First-principles data

crystal; space group; case; theory; remark; result
β-Si3N4(0001) with 6.0 OH and 6.0 NH per nm²; -; etch step (*N)2(*NH)Si(OH) + HF(g) + NH3(g) → (*N)2SiF(OH)···*NH2 + NH3(g) (HF adding across the Si-N back bond (to *NH), with NH3 as the proton's relay), 1.50 nm² cell; HSE06-D3(BJ)//r²SCAN+rVV10 with a CCSD(T) cluster correction; "r2SCAN+rVV10 missed its lab check on barriers; a higher saddle may lie on the way; a lower path may exist; a proton is already shared or passed in the adsorbed state; the saddle covers only a later part of the step; the surface is metastable, as it has a lower form"; "activation barrier (from the adsorbed state) 1.55 eV; overall barrier (largest rise from any state to a later one, desorption included) 1.76 eV"
short-circuited TiN(111)/Hf0.5Zr0.5O2(001)/TiN(111) capacitor with a polar Pca2_1 film and N-terminated electrodes; -; 8 cation planes thick, ordered alloy, rock-salt TiN strained to fit the film, abrupt single-domain model, polarization counted from cubic fluorite, at the interface that the polarization points toward; r²SCAN+rVV10; "not checked against measurements; an electrode reconstructed; the film reconstructed here"; "distance from the film's outermost cations to the electrode's first plane 2.14 Å; buckling of the electrode's first plane 0.13 Å; Bader charge of the nearer half of the electrode -3.41 e/nm²; mean Bader charge of the film's outermost O -1.26 e; greatest height of the film's O beyond its outermost cations 0.53 Å"
silicon; -; interstitial chromium next to tin on a lattice site, charge +1, spin 5/2, about C2v symmetry, nucleus: Si with 4 Si at 2.33 to 2.35 Å, 4.8 Å from the atom with the most spin, mean of 2 alike; HSE06; the isotropic part lacks core polarization; "principal ²⁹Si hyperfine value (smallest in size) -2.91 MHz; principal ²⁹Si hyperfine value (middle in size) -2.92 MHz; principal ²⁹Si hyperfine value (largest in size) -3.38 MHz"
one Si atom adsorbed on the (0001) face of Ru whose fcc hollows are saturated with H; -; -; r²SCAN+rVV10; -; "distance to the nearest H atom (at its lowest site) 1.68 Å; height above the clean surface's outermost atom (at its lowest site) 0.91 Å; Bader charge (at its lowest site) 0.86 e; magnitude of its Hirshfeld spin moment (at its lowest site) 0.00 μB"
gallium(III) phosphide; F-43m, no. 216; In on Ga's site at the perfect screw dislocation, Burgers vector 1/2⟨110⟩, line along ⟨110⟩, core structure: glide set, reconstructed with a double period, one defect per 15.4 Å of line; r²SCAN; -; "distance from In to its nearest atom (in the bulk, charge 0) 2.50 Å; Löwdin charge of In (in the bulk, charge 0) 0.32 e; relaxation volume (in the bulk, charge 0) 10.0 Å³"
gallium(III) arsenide; -; gallium-site vacancy next to a tellurium-for-arsenic substitution, net spin 2 μB at charge 0 and 1 μB at charge -1; HSE06; -; "transition level above valence band (0/-1) 0.30 eV; transition level below conduction band (0/-1) 1.05 eV"
MgO; Fm-3m; Mn on Mg's site, charge +2, spin 3/2, about Oh symmetry, nucleus: O with 6 Mg at 2.09 to 2.12 Å, 3.62 Å from the atom with the most spin, mean of 8 alike; HSE06; -; "isotropic ¹⁷O hyperfine coupling a -0.32 MHz; axial ¹⁷O hyperfine coupling b (A∥ = a + 2b) -0.25 MHz; quadrupole coupling eQVzz/h of ¹⁷O -0.02 MHz; net spin on the atom (in its Voronoi cell) 0.001 electrons; net p spin on the atom (in its PAW sphere) 0.001 electrons"
gallium(III) nitride; F-43m, no. 216; in tension along [110], other stresses relaxed; r²SCAN; -; "transverse strain (perpendicular to the load and to [001], at 1% tensile strain) 0.1 %; transverse strain (perpendicular to the load and to [001], at 2.5% tensile strain) 0.2 %; transverse strain (perpendicular to the load and to [001], at 5% tensile strain) 0.5 %; transverse strain (perpendicular to the load and to [001], at 7.5% tensile strain) 0.7 %; transverse strain (perpendicular to the load and to [001], at 10% tensile strain) 1.0 %; transverse strain (perpendicular to the load and to [001], at 12.5% tensile strain) 1.3 %"
aqueous cleavage of the Si-C bond of Si(OH)F2-CH2SiH3 (a cluster model of SiC or SiCO) by OH⁻ with N(CH3)4⁺; -; 3 further explicit waters, etchant at 1 mol/L, its parts already together, associative path; ωB97M-V/SMD//B3LYP-D4; this method missed its lab check; "Gibbs energy barrier at 25 °C (largest rise from the reactants or any minimum reached first) 126.8 kJ/mol; log10 of the Eyring rate per bond in s⁻¹ (25 °C, 1 mol/L of preassociated etchant) -9.4"
hydroxylated wurtzite ZnO(10-10), with 3.0 terminal OH, 3.0 bridging OH and 3.0 H2O per nm²; -; "Hf atom (in C8H25HfN4; bonded to 4 N, and to O of the surface) of reacted Hf(NMe2)4 (turned into C8H25HfN4 (with H from the slab, on O)), coverage 0.75 per nm²"; PBEsol ΔSCF on r²SCAN+rVV10 geometries; "not checked against measurements; other products may be lower; less sure for a transition metal in a compound"; core-level Hf 4f7/2 binding-energy shift (relative to Hf bonded to 4 N in gaseous Hf(NMe2)4) -0.19 eV
(Mg, Hf) co-doped layered hexagonal GaN with 8.33% Mg and 8.33% Hf on the cation sites, layers held flat; -; clamped to the wurtzite phase's (0001) plane at +2% biaxial strain, one quasi-random Ga40Mg4Hf4N48 cell; HSE06 on r²SCAN+rVV10 geometries; this method missed its lab check; computed band gap (counting any defect levels) 2.68 eV
α-cristobalite SiO2(101) slab bearing 4.9 single silanols (≡Si-OH) per square nanometer of surface; -; "band of the torsion of OH bonded to Si (mixed with the bend of OH bonded to Zr; one mode per cell) at the reacting site before the step Zr-O-H* + Hf(NMe2)4 → Zr-O-Hf(NMe2)3* + HNMe2 (earlier: ZrCl4 binds at O-H and loses Cl as HCl, then H2O replaces the grafted group's Cl with OH, releasing HCl (three times)), 1.6 nm² cell"; rev-vdW-DF2; such values missed their lab check in r2SCAN+rVV10; harmonic wavenumber 816 cm-1
4H-silicon carbide; P63mc, no. 186; interstitial oxygen next to a silicon antisite on the carbon site, 4H polytype, charge +1, spin 1/2, on the quasi-cubic site of C, about C1 symmetry, nucleus: C with 4 Si at 1.86 to 1.90 Å, 3.08 Å from the atom with the most spin, mean of 2 alike; HSE06; this charge is never the stable one; "principal ¹³C hyperfine value (smallest in size) 9.85 MHz; principal ¹³C hyperfine value (middle in size) 10.0 MHz; principal ¹³C hyperfine value (largest in size) 18.2 MHz; core-polarization part of the isotropic ¹³C hyperfine coupling -2.72 MHz"
epitaxial Al0.25Ga0.75N constrained to the in-plane lattice of its GaN(0001) substrate; -; "N vacancy (charge +1; 4.1 Å into the Al0.25Ga0.75N from the interface at the N face (000-1) of GaN; nearest its centre are Ga at 2.0 Å, Ga at 2.0 Å and Ga at 2.0 Å) in a stack"; PBEsol on HSE06 geometries; "atoms' shifts narrowly missed their lab check; one small model of the interface; the alloy is an ordered stand-in"; initial-state N 1s binding-energy shift caused by the defect (mean over 2 atoms 3.3 Å from the defect's centre) 0.45 eV
amorphous Ga-Zn oxide (Ga:Zn = 2:1); -; "O atom (bonded to 3 Ga; 2.80 Å from the defect) at an O vacancy (charge +2; the missing O was bonded to 2 Ga and 1 Zn; nearest metals Zn at 2.2 Å, Ga at 2.9 Å, Ga at 3.4 Å, Ga at 3.4 Å and Zn at 3.4 Å)"; HSE06 on r²SCAN geometries; "such values missed their lab check; a learned potential made the glass; includes a lasting rearrangement of the glass"; quadrupole coupling C_Q of ¹⁷O 5.78 MHz
the aqueous oxidation of the Si-Si bond of SiH3-SiH3 (a cluster model of silicon) by H2O2; -; 2 further explicit waters, etchant at 1 mol/L, an alternative to the lowest path found, multistep oxidation; DLPNO-CCSD(T)/CBS//B3LYP-D4 plus ωB97M-V/SMD solvation; "this method missed its lab check; a structure keeps a stray imaginary mode"; Gibbs energy barrier at 25 °C (largest rise from the reactants or any minimum reached first) 129.7 kJ/mol